DFT results

| Formula | Symmetry | Case | Functional | Remark | Substitution energy [eV] |
|---|---|---|---|---|---|
| Co5Hf | F-43m, No. 216 | Rh substituting for Co (Rh_Co) (16-fold site), 1 in 20 | vdW-DF | doubtful: it includes the strain energy of another functional's geometry | -0.61 |
| Al4As3Sb | Amm2 | Sn substituting for Sb, 1 in 4 | MACE-MPA-0 (machine-learned potential) | - | 0.83 |
| Ga6InP7 | P1, No. 1 | Ge substituting for P (Ge_P) (site 4 of 4), 1 in 21 | LDA | doubtful: it includes the strain energy of another functional's geometry | 1.55 |
| ZnMg5 | R32, No. 155 | Ga substituting for Zn (Ga_Zn), 1 in 8 | r2SCAN | - | -0.19 |
| Al4Ga4N7P | Pm, No. 6 | Pb substituting for Al (Pb_Al) (site 1 of 4), 1 in 8 | SCAN+rVV10 | doubtful: it includes the strain energy of another functional's geometry | 5.74 |
| MgZn2SeTe2 | P3m1 | I substituting for Te (next to 3 Mg and 1 Zn), 1 in 18 | LDA | - | 0.02 |
| W2Ta2S7Te | P3m1, No. 156 | Bi substituting for S (Bi_S) (site 5 of 7), 1 in 21 | rVV10 | - | 2.34 |
| SrScPO | Pmc21 | Cl substituting for O, 1 in 8 | MACE-MPA-0 (machine-learned potential) | - | 3.13 |
| SnAu3La3Mg2 | Amm2, No. 38 | Ag substituting for Mg (Ag_Mg), 1 in 8 | PET-MAD-S 1.6 (machine-learned potential) | - | 0.43 |
| AlCo2Si2 | P-3m1, No. 164 | Ge substituting for Al (Ge_Al), 1 in 9 | WC | doubtful: it includes the strain energy of another functional's geometry | 0.88 |
| VRb2F4 | I4/mmm, No. 139 | Ba substituting for Rb (Ba_Rb), 1 in 8 | TM | doubtful: it includes the strain energy of another functional's geometry | -2.28 |
| Mg2PtGaO6 | R3 | Ge substituting for Ga, 1 in 4 | r2SCAN | - | -0.54 |
| Nb3Ta2CN4 | P-6m2, No. 187 | O substituting for N (O_N) (next to 3 Nb and 3 Ta), 1 in 16 | PBEsol | - | -1.46 |
| Ga2CuInO4 | P-1, No. 2 | S substituting for O (S_O) (site 2 of 4), 1 in 16 | MACE-MPA-0 (machine-learned potential) | - | 2.28 |
| Sb4Te3 | R-3m, No. 166 | Se substituting for Te (Se_Te) (3-fold site), 1 in 12 | HSE06 | doubtful: it includes the strain energy of another functional's geometry | -0.12 |
| TaSrNO2 | P4mm, No. 99 | P substituting for N (P_N), 1 in 6 | PET-OMAD-S (machine-learned potential) | - | 2.26 |
| V3S4 (trivanadium tetrasulfide) | P63/m, No. 176 | Te substituting for S (Te_S) (4-fold site), 1 in 16 | r2SCAN+D3(BJ)-ATM | doubtful: it includes the strain energy of another functional's geometry | 1.61 |
| SnGa6AgCa2 | C222, No. 21 | Sr substituting for Ca (Sr_Ca), 1 in 6 | PBEsol | - | -0.25 |
| ZrSiO4 | I41/amd | Cr substituting for Si, 1 in 8 | PBEsol | - | 3.79 |
| alpha-silver aluminate | - | Br substituting for O (Br_O), 1 in 14 | PBEsol | - | 5.05 |
| HgCd3S4 | P-43m, No. 215 | Al substituting for Hg (Al_Hg), 1 in 4 | HSE06 | doubtful: it includes the strain energy of another functional's geometry | -1.14 |
| GaCoMn2 | F-43m, No. 216 | Cr substituting for Ga (Cr_Ga), 1 in 8 | MACE-MPA-0 (machine-learned potential) | - | 0.60 |
| In3AuPd12 | P4/mmm, No. 123 | Zn substituting for In (Zn_In) (site 2 of 2), 1 in 6 | r2SCAN | - | 0.69 |
| CuIr2O6 | P42/mnm, No. 136 | S substituting for O (S_O) (site 1 of 2), 1 in 24 | LDA | doubtful: it includes the strain energy of another functional's geometry | 2.12 |
| Ge7S2Se4Te | R3m, No. 160 | Sb substituting for Te (Sb_Te), 1 in 4 | r2SCAN | - | 0.58 |
| Ba3V2O8 | R-3m | As substituting for O (5-fold site), 1 in 16 | HSE06 | - | 6.38 |
| nine-layer rhombohedral barium ruthenate | - | Ag substituting for Ru (Ag_Ru) (site 2 of 2), 1 in 6 | r2SCAN | - | 3.39 |
| chalcopyrite zinc tin phosphide | I-42d, No. 122 | Pt substituting for Sn (Pt_Sn), 1 in 10 | r2SCAN+D3(BJ) | - | 1.29 |
| Al2Co | P4/mmm, No. 123 | Zn substituting for Al (Zn_Al), 1 in 16 | PBEsol | - | 0.40 |
| Ca4Ag2ZnGa | R-3m | Au substituting for Ag, 1 in 8 | HSE06 | - | -0.90 |
| GaIn3As4 | Amm2, No. 38 | S substituting for As (S_As) (site 4 of 5), 1 in 16 | MACE-MPA-0 (machine-learned potential) | - | -0.32 |
| In4Ga3P3As4 | Cm | Sn substituting for In (next to 3 As and 1 P), 1 in 12 | r2SCAN | doubtful | 1.01 |